Crystal	Symmetry	System	Method	Remark	Result
Fe3Co3PdNi9	Pm, No. 6	-	HSE	-	mean density of states in a window of roughly ±0.4 eV centred on EF 0.285 states/eV per atom; spin polarization ratio near the Fermi energy -31.98 %; largest on-site spin moment 3.407 Bohr magnetons
TiMoC2	R3m, No. 160	Si on the C site (site 2 of 2), Si doping level: 12.5%	DFT-LDA	-	mean density of states in a window of roughly ±0.4 eV centred on EF 0.185 states/eV per atom
Li2RuSnO6 (100) surface	Pnn2, No. 34	7.4 Å thick	PBEsol+DMFT	-	largest persistent d-electron local moment in the paramagnet 2.368 Bohr magnetons; largest instantaneous d-shell magnetic moment 2.686 Bohr magnetons
InSn3	P63/mmc	-	GGA-PBEsol	-	mean density of states in a window of roughly ±0.2 eV centred on EF 0.521 states/eV per atom
Ag9In4	P-43m	neutral Ag interstitial, 52-atom cell, Ag-rich	r²SCAN+D4	doubtful	ΔEf 1.4 eV
VFeIrRh	I-4m2, No. 119	Ni on the Fe site, on 1 of 8 sublattice sites	GGA-PBEsol	doubtful	mean density of states in a window of roughly ±0.4 eV centred on EF 0.920 states/eV per atom; spin polarization ratio near the Fermi energy -1.15 %; M_tot per cell 3.017 Bohr magnetons; largest on-site spin moment 2.337 Bohr magnetons
Pt3Ni5Ge5Si3	Cm, No. 8	neutral Ge vacancy (site 2 of 4), 32-atom simulation cell, with respect to the elemental phases	r²SCAN	-	ΔEf 1.4 eV
SrCa2Ir	Cmcm, No. 63	-	PET-MAD-S 1.6 (machine-learned potential)	-	formation energy -0.3 eV/atom
PtPdSi	P4/nmm, No. 129	-	r²SCAN+SOC	-	mean density of states in a window of roughly ±0.4 eV centred on EF 0.213 states/eV per atom
Fe5CoNi2	P2/m	far pair	TM	-	mean density of states in a window of roughly ±0.4 eV centred on EF 0.818 states/eV per atom; spin polarization ratio near the Fermi energy -54.83 %; M_tot per cell 32.85 Bohr magnetons; largest on-site spin moment 2.668 Bohr magnetons
CsPdBr3 (110) surface	C2/c, No. 15	12.7 Å thick	r²SCAN	-	calculated direct band gap 1.263 eV
Sc2NbZn	P4/mmm, No. 123	-	HSE	-	mean density of states in a window of roughly ±0.4 eV centred on EF 0.626 states/eV per atom
CaAl3Ge	P1, No. 1	As on the Ge site, As doping level: 11.1%	GGA-PBEsol	-	mean density of states in a window of roughly ±0.4 eV centred on EF 0.416 states/eV per atom
rock-salt SnTe	-	Rh on the Sn site, on 1 of 16 sublattice sites	HSE	-	largest on-site spin moment 0.589 Bohr magnetons
ZrTiSn	-	thin film exposing the (001) face, about 8 Å thick, orientation given in the ordered crystal's axes, with silicon in place of the outermost tin	WC	-	workfunction 3.1 eV
Ag4Cu	-	thin film exposing the (001) face, ~11 Å slab cut parallel to {103} of the tetragonal parent structure, with Pd occupying the outermost Ag sites	r²SCAN	-	workfunction 4.7 eV